- Rb2HoPuTe4 [P2/m]: r2SCAN+rVV10 total magnetic moment without the 4f contribution 0.00 μB per formula unit